Q: What does r2SCAN+rVV10 give for boron-doped wurtzite AlN (20.8% of cation sites) (relaxed lattice parameters and positions (zero stress), one Al38B10N48 SQS, no configurational averaging)?
A: The mean Bader charge of Al is 2.50 e, the mean Bader charge of B is 2.19 e and the mean Bader charge of N is -2.44 e.

Task: estimate the r2SCAN+rVV10 result for AlN in the wurtzite structure ((0001) film, ε_xx = ε_yy = +3%).
Answer: mean Bader charge of Al 2.50 e and mean Bader charge of N -2.50 e

Q: What does r2SCAN+rVV10 give for t-Hf0.5Zr0.5O2:Al (P42/nmc) with 6.25% Al on the cation sublattice and 1.56% charge-compensating V_O on the O sublattice (on a (001) polar-phase template at +1% epitaxial strain, in its own energetically favored orientation, one Hf15Zr15Al2O63 quasirandom configuration) (remark: the tetragonal cell is distorted, and is tetragonal only on average)?
A: The mean Bader charge of Al is 2.59 e, the mean Bader charge of Hf is 2.72 e, the mean Bader charge of Zr is 2.69 e and the mean Bader charge of O is -1.37 e.

Q: What does r2SCAN+rVV10 give for wurtzite Al0.75Sc0.25N with La on 8.33% of the cation sites ((0001) film at +1% biaxial strain, one quasi-random Al32Sc12La4N48 cell)?
A: The mean Bader charge of Al is 2.49 e, the mean Bader charge of La is 1.80 e, the mean Bader charge of Sc is 1.89 e and the mean Bader charge of N is -2.28 e.

Q: What does r2SCAN+rVV10 give for zinc blende AlN doped with 25% B on the cation sites (relaxed lattice parameters and positions (zero stress), one Al36B12N48 SQS, no configurational averaging)?
A: The mean Bader charge of Al is 2.49 e, the mean Bader charge of B is 2.18 e and the mean Bader charge of N is -2.41 e.

Q: What does r2SCAN+rVV10 give for Ca/Ta co-substituted wurtzite AlN with cation-site fractions of 25% Ca and 12.5% Ta (relaxed lattice parameters and positions (zero stress), one Al30Ca12Ta6N48 SQS, no configurational averaging)?
A: The mean Bader charge of Al is 2.48 e, the mean Bader charge of Ta is 2.49 e, the mean Bader charge of Ca is 1.43 e and the mean Bader charge of N is -2.22 e.

Task: estimate the r2SCAN+rVV10 result for Ca/V co-substituted wurtzite AlN with cation-site fractions of 8.33% Ca and 4.17% V (relaxed lattice parameters and positions (zero stress), one Al42Ca4V2N48 SQS, no configurational averaging).
Answer: mean Bader charge of Al 2.49 e, mean Bader charge of Ca 1.43 e, mean Bader charge of V 1.99 e and mean Bader charge of N -2.39 e

Task: estimate the r2SCAN+rVV10 result for Mg/Ti co-substituted wurtzite AlN with cation-site fractions of 8.33% Mg and 8.33% Ti ((0001) film, 0% biaxial strain, one Al40Mg4Ti4N48 SQS).
Answer: mean Bader charge of Al 2.50 e, mean Bader charge of Mg 1.69 e, mean Bader charge of Ti 2.05 e and mean Bader charge of N -2.39 e

Q: What does r2SCAN+rVV10 give for zinc-blende-type Al0.75Sc0.25N alloyed with Zn and Si at cation fractions of 2.08% and 2.08%, respectively (relaxed lattice parameters and positions (zero stress), one Al34Sc12SiZnN48 SQS, no configurational averaging)?
A: The mean Bader charge of Al is 2.48 e, the mean Bader charge of Sc is 1.86 e, the mean Bader charge of Zn is 1.04 e, the mean Bader charge of Si is 3.12 e and the mean Bader charge of N is -2.31 e.

Task: estimate the r2SCAN+rVV10 result for layered hexagonal (held flat) Al0.75Sc0.25N with La on 2.08% of the cation sites (stress-free, one quasi-random Al35Sc12LaN48 cell).
Answer: mean Bader charge of Al 2.51 e, mean Bader charge of Sc 1.88 e, mean Bader charge of La 1.75 e and mean Bader charge of N -2.34 e

Task: estimate the r2SCAN+rVV10 result for gadolinium-doped wurtzite Al0.75Sc0.25N (8.33% of cation sites) (relaxed lattice parameters and positions (zero stress), one Al32Sc12Gd4N48 SQS, no configurational averaging).
Answer: mean Bader charge of Al 2.49 e, mean Bader charge of Gd 1.86 e, mean Bader charge of Sc 1.88 e and mean Bader charge of N -2.29 e

Q: What does r2SCAN+rVV10 give for Pbcn-phase HfO2 with Al and Ta substituting 12.5% and 12.5% of the cations, respectively (relaxed lattice parameters and positions (zero stress), one Hf24Al4Ta4O64 SQS, no configurational averaging)?
A: The mean Bader charge of Al is 2.60 e, the mean Bader charge of Hf is 2.73 e, the mean Bader charge of Ta is 3.04 e and the mean Bader charge of O is -1.38 e.

Q: What does r2SCAN+rVV10 give for ZrO2 (polar orthorhombic Pca2₁) doped with Al on 6.25% of the cation sublattice and charge-balanced by vacancies on 1.56% of O sites ((001) film, +1% biaxial strain, one Zr30Al2O63 SQS)?
A: The mean Bader charge of Al is 2.59 e, the mean Bader charge of Zr is 2.69 e and the mean Bader charge of O is -1.36 e.

Q: What does r2SCAN+rVV10 give for Zn-Si co-doped h-BN-like AlN (8.33% Zn, 8.33% Si of cation sites), constrained to be planar (epitaxial constraint: wurtzite-phase (0001), biaxial strain +1%, single quasirandom configuration, Al40Zn4Si4N48)?
A: The mean Bader charge of Al is 2.53 e, the mean Bader charge of Zn is 1.13 e, the mean Bader charge of Si is 3.18 e and the mean Bader charge of N is -2.46 e.

Q: What does r2SCAN+rVV10 give for Zn/O co-substituted wurtzite Al0.75Sc0.25N (2.08% of cation sites Zn, 2.08% of anion sites O) (relaxed lattice parameters and positions (zero stress), one Al35Sc12ZnN47O SQS, no configurational averaging)?
A: The mean Bader charge of Al is 2.50 e, the mean Bader charge of Sc is 1.89 e, the mean Bader charge of Zn is 1.08 e, the mean Bader charge of N is -2.33 e and the mean Bader charge of O is -1.52 e.

Q: What does r2SCAN+rVV10 give for Si/C co-substituted wurtzite AlN (8.33% of cation sites Si, 8.33% of anion sites C) (relaxed lattice parameters and positions (zero stress), one Al44Si4C4N44 SQS, no configurational averaging)?
A: The mean Bader charge of Al is 2.49 e, the mean Bader charge of Si is 3.08 e, the mean Bader charge of N is -2.50 e and the mean Bader charge of C is -3.04 e.

Task: estimate the r2SCAN+rVV10 result for gallium-doped wurtzite Al0.67Sc0.33N (8.33% of cation sites) ((0001) film, -2% biaxial strain, one Al28Sc16Ga4N48 SQS).
Answer: mean Bader charge of Al 2.50 e, mean Bader charge of Sc 1.87 e, mean Bader charge of Ga 1.64 e and mean Bader charge of N -2.22 e

Task: estimate the r2SCAN+rVV10 result for rs-Al0.75Sc0.25N doped with 12.5 cat.% Be and compensated by V_N on 4.17% of the N sites (relaxed lattice parameters and positions (zero stress), one Al30Sc12Be6N46 SQS, no configurational averaging).
Answer: mean Bader charge of Al 2.52 e, mean Bader charge of Sc 1.89 e, mean Bader charge of Be 1.72 e and mean Bader charge of N -2.36 e

Q: What does r2SCAN+rVV10 give for gadolinium-doped wurtzite Al0.83Sc0.17N (2.08% of cation sites) (relaxed lattice parameters and positions (zero stress), one Al39Sc8GdN48 SQS, no configurational averaging)?
A: The mean Bader charge of Al is 2.50 e, the mean Bader charge of Gd is 1.84 e, the mean Bader charge of Sc is 1.88 e and the mean Bader charge of N is -2.38 e.

Task: estimate the r2SCAN+rVV10 result for AlN in the flat-layer P6_3/mmc-type hexagonal structure (planarity imposed), 16.7% of cation sites occupied by Gd (epitaxial constraint: wurtzite-phase (0001), biaxial strain +3%, single quasirandom configuration, Al40Gd8N48).
Answer: mean Bader charge of Al 2.50 e, mean Bader charge of Gd 1.86 e and mean Bader charge of N -2.40 e

Task: estimate the r2SCAN+rVV10 result for wurtzite AlN with Zr on 6.25% of the cation sites and compensating vacancies on 2.08% of the cation sites ((0001) film at -3% biaxial strain, one quasi-random Al44Zr3N48 cell).
Answer: mean Bader charge of Al 2.50 e, mean Bader charge of Zr 2.28 e and mean Bader charge of N -2.44 e

Task: estimate the r2SCAN+rVV10 result for scandium-doped wurtzite AlN (33.3% of cation sites) ((0001) film, 0% biaxial strain, one Al32Sc16N48 SQS).
Answer: mean Bader charge of Al 2.49 e, mean Bader charge of Sc 1.88 e and mean Bader charge of N -2.29 e

Task: estimate the r2SCAN+rVV10 result for yttrium-doped wurtzite AlN (8.33% of cation sites) ((0001) film, +2% biaxial strain, one Al44Y4N48 SQS).
Answer: mean Bader charge of Al 2.49 e, mean Bader charge of Y 1.99 e and mean Bader charge of N -2.45 e

Q: What does r2SCAN+rVV10 give for layered hexagonal (held flat) AlN with La on 16.7% of the cation sites (clamped to the wurtzite phase's (0001) plane at -1% biaxial strain, one quasi-random Al40La8N48 cell)?
A: The mean Bader charge of Al is 2.48 e, the mean Bader charge of La is 1.81 e and the mean Bader charge of N is -2.37 e.

Q: What does r2SCAN+rVV10 give for yttrium-doped wurtzite AlN (50% of cation sites) (relaxed lattice parameters and positions (zero stress), one Al24Y24N48 SQS, no configurational averaging)?
A: The mean Bader charge of Al is 2.47 e, the mean Bader charge of Y is 1.96 e and the mean Bader charge of N is -2.22 e.

Task: estimate the r2SCAN+rVV10 result for polar orthorhombic (Pca21) ZrO2 with Al on 12.5% of the cation sites and compensating vacancies on 3.12% of the O sites (stress-free, one quasi-random Zr28Al4O62 cell) (remark: the polar phase is strongly distorted).
Answer: mean Bader charge of Al 2.59 e, mean Bader charge of Zr 2.68 e and mean Bader charge of O -1.38 e

Q: What does r2SCAN+rVV10 give for zinc blende AlN doped with 58.3% Sc on the cation sites (relaxed lattice parameters and positions (zero stress), one Sc28Al20N48 SQS, no configurational averaging)?
A: The mean Bader charge of Al is 2.48 e, the mean Bader charge of Sc is 1.86 e and the mean Bader charge of N is -2.12 e.